{"compound": "tetragonal intermetallic ZrAg2", "space_group": "I4/mmm", "system": "titanium substitutional on zirconium (Ti_Zr), on 1 of 9 sublattice sites", "method": "DFT (r2SCAN)", "a-axis length [angstrom]": 3.528, "lattice parameter c [angstrom]": 9.014, "mean dopant–neighbour distance over the 10 closest atoms [angstrom]": 2.914, "per-atom volume change ΔV/V0 [%]": -0.775}
{"compound": "monoclinic Ga2In2STe5", "space_group": "Cm", "system": "(010)-oriented surface, 6.2 Å thick", "method": "DFT (r2SCAN)", "remark": "doubtful: the cells may differ in a second way, such as a distortion that only some of them made, so their differences needn't come from the stated change", "E_vac − E_VBM [eV]": 5.4}
{"compound": "monoclinic Al6As5P", "space_group": "C2", "system": "(100)-oriented surface, 17.9 Å thick", "method": "hybrid DFT (HSE06)", "theoretical band gap [eV]": 1.6}
{"compound": "ZrTiTe4", "space_group": "P2/m", "system": "Sb substituting for Zr, 1 in 4", "method": "r2SCAN+rVV10", "a-axis length [angstrom]": 6.584, "lattice constant b [angstrom]": 3.941, "lattice parameter c [angstrom]": 6.842, "mean dopant–neighbour distance over the 6 closest atoms [angstrom]": 2.979, "per-atom volume change ΔV/V0 [%]": 1.735}
{"compound": "In2Te", "space_group": "C2/m", "system": "(100) surface, 12.9 Å film", "method": "hybrid DFT (HSE06)", "remark": "doubtful", "electron work function [eV]": 4.5}
{"compound": "hexagonal intermetallic Au3Ag3Al2", "space_group": "P-62m", "system": "(10-10)-oriented surface, 18.8 Å thick", "method": "DFT (PBEsol)", "DOS within ~0.2 eV of EF [states/eV per atom]": 0.282}
{"compound": "rhombohedral intermetallic Mg3TiRh4", "space_group": "R-3m", "system": "(11-20)-oriented surface, 6.5 Å thick", "method": "DFT (PBEsol)", "electron work function [eV]": 4.4}
{"compound": "defect chalcopyrite CoGa2S4", "system": "indium substitutional on cobalt (In_Co), 20% In substitution", "method": "PBEsol+DMFT", "largest paramagnetic-state d-shell local moment at long times [μB]": 2.766, "maximum instantaneous local moment of a d shell [μB]": 2.820}
{"compound": "WMo10", "space_group": "C2/m", "system": "(100) surface, 14.3 Å film", "method": "DFT (r2SCAN)", "surface energy σ [J/m^2]": 3.3}
{"compound": "Ag2CdGeS4", "space_group": "I-4", "method": "hybrid DFT (HSE06)", "formation energy [eV per atom]": -0.4}
{"compound": "orthorhombic magnesium vanadium oxide (MgVO3)", "space_group": "Cmcm", "system": "selenium substitutional on magnesium (Se_Mg), on 1 of 8 sublattice sites", "method": "r2SCAN+D3(BJ)-ATM", "theoretical largest gap near EF [eV]": 0.590, "theoretical energy of the lowest unoccupied state relative to the highest occupied state [eV]": 0.084}
{"compound": "monoclinic barium strontium tantalum oxide (Ba2SrTaO6)", "space_group": "C2/m", "system": "(010)-oriented surface, 12.1 Å thick", "method": "DFT (PBEsol)", "DOS within ~0.2 eV of EF [states/eV per atom]": 1.042}
{"compound": "Hf2MoTi2S5Se5", "space_group": "Cm", "method": "BEEF-vdW", "theoretical band gap [eV]": 0.0}
{"compound": "triclinic CaGeO5Zr", "space_group": "P-1", "system": "titanium substitutional on zirconium (Ti_Zr) (site 2 of 2), on 1 of 4 sublattice sites", "method": "r2SCANh", "theoretical largest gap near EF [eV]": 4.763, "theoretical energy of the lowest unoccupied state relative to the highest occupied state [eV]": 4.763}
{"compound": "orthorhombic SSeZr2", "space_group": "Imma", "method": "MACE-MPA-0 (machine-learned potential)", "formation energy [eV per atom]": -1.3}
{"compound": "cubic double perovskite AlNbO6Sr2", "system": "phosphorus substitutional on oxygen (P_O), on 1 of 24 sublattice sites", "method": "hybrid DFT (HSE06)", "theoretical largest gap near EF [eV]": 1.793, "theoretical energy of the lowest unoccupied state relative to the highest occupied state [eV]": 0.677, "total magnetization of the cell [μB]": 1, "largest atomic spin magnetic moment [μB]": 0.330}
{"compound": "HfZrMoN3", "space_group": "P63mc", "system": "W substituting for Mo, 1 in 8", "method": "N12", "DOS within ~0.4 eV of EF [states/eV per atom]": 0.474}
{"compound": "monoclinic intermetallic Ag7Au2", "space_group": "C2/m", "method": "DFT (PBEsol)", "K0 [GPa]": 130}
{"compound": "post-perovskite GeMgO3", "space_group": "Cmcm", "system": "lead substitutional on magnesium (Pb_Mg), on 1 of 6 sublattice sites", "method": "DFT (r2SCAN)", "remark": "doubtful: it includes the strain energy of another functional's geometry", "substitution energy [eV]": 5.9}
{"compound": "orthorhombic intermetallic Ba5Ag3", "space_group": "Fmmm", "system": "indium substitutional on silver (In_Ag) (10-fold site), on 1 of 12 sublattice sites", "method": "DFT (PBEsol)", "DOS within ~0.4 eV of EF [states/eV per atom]": 1.018}
{"compound": "orthorhombic strontium bismuth oxide (Sr2Bi2O5)", "space_group": "Pnma", "system": "antimony substitutional on bismuth (Sb_Bi) (site 1 of 2), on 1 of 8 sublattice sites", "method": "hybrid DFT (HSE06)", "a-axis length [angstrom]": 14.55, "lattice constant b [angstrom]": 6.155, "lattice parameter c [angstrom]": 7.672, "mean dopant–neighbour distance over the 3 closest atoms [angstrom]": 1.944, "per-atom volume change ΔV/V0 [%]": -0.359}
{"compound": "monoclinic calcium yttrium selenide (CaY2Se4)", "space_group": "P2/m", "method": "SOGGA11-X", "theoretical largest gap near EF [eV]": 3.766, "theoretical energy of the lowest unoccupied state relative to the highest occupied state [eV]": 3.766}
{"compound": "K2AuI2Br3", "space_group": "P1", "method": "DFT-LDA", "theoretical band gap [eV]": 0.8}
{"compound": "rhombohedral vanadium boride (VB3)", "space_group": "R-3m", "system": "neutral boron interstitial (B_i), 32-atom supercell, V-rich conditions", "method": "DFT (PBEsol)", "ΔEf [eV]": 2.8}
{"compound": "orthorhombic intermetallic PdPtCuAl", "space_group": "Fmmm", "method": "HSEsol", "V/N [A^3/atom]": 13}
{"compound": "hexagonal niobium molybdenum silicide (NbMoSi)", "space_group": "P-62m", "system": "(10-10)-oriented surface, 11.9 Å thick", "method": "DFT (PBEsol)", "surface energy σ [J/m^2]": 3.0}
{"compound": "CaPd2Sn", "space_group": "P63/mmc", "system": "(10-10) surface, 7.9 Å film", "method": "hybrid DFT (HSE06)", "DOS within ~0.2 eV of EF [states/eV per atom]": 0.360}
{"compound": "orthorhombic intermetallic NbIr", "space_group": "Pmma", "system": "tantalum substitutional on niobium (Ta_Nb) (site 1 of 2), on 1 of 12 sublattice sites", "method": "TM", "remark": "doubtful: it includes the strain energy of another functional's geometry", "substitution energy [eV]": -0.1}
{"compound": "monoclinic MoSSe3W", "space_group": "P2/m", "system": "bismuth substitutional on selenium (Bi_Se) (site 3 of 3), on 1 of 12 sublattice sites", "method": "r2SCAN+D3(BJ)", "remark": "doubtful: the moment doesn't fit the electron count, so bands are partly filled on this k-mesh", "total magnetization of the cell [μB]": 0.875, "largest atomic spin magnetic moment [μB]": 0.130}
{"compound": "orthorhombic intermetallic V3Pt4Ni", "space_group": "Pmmm", "system": "neutral platinum vacancy (Vac_Pt) (next to 4 Ni, 4 Pt and 4 V), 32-site supercell", "method": "DFT (r2SCAN)", "mean radial displacement of the defect's first coordination shell (positive outward) [angstrom]": -0.068, "largest displacement of a host atom [angstrom]": 0.098}
{"compound": "orthorhombic intermetallic La3Ni", "space_group": "Pnma", "system": "(100)-oriented surface, 10.5 Å thick", "method": "DFT (PBEsol)", "surface energy σ [J/m^2]": 1.0}
{"compound": "cubic niobium silicide (NbSi)", "space_group": "P2_13", "method": "DFT (r2SCAN)", "a-axis length [angstrom]": 5.044, "volumetric mass density [g/cc]": 6.263, "⟨dNN⟩ [angstrom]": 2.556, "minimum nearest-neighbour distance [angstrom]": 2.556}